Computed values

rev-vdW-DF2//r2SCAN+rVV10 gives the reaction MoCl5 → MoCl4* + Cl* at a full inhibitor layer of phenylphosphonic acid (bound by PhPO3H2 → PC6H6O3* + ½ H2; 4.5 per nm²) on bare TiN(100) (1.78 nm² cell) (remark: not checked against measurements; the top may be a constrained point on the way into the layer) an apparent barrier (transition state vs. separated reactants) of 0.28 eV and a transition-state energy difference between the inhibited and uninhibited surfaces (inhibited − uninhibited, each at its best site) of 5.11 eV.